Calculations on GaAlN2 (Pmc21) with PBE+D3 yield a theoretical band gap of 2.96 eV.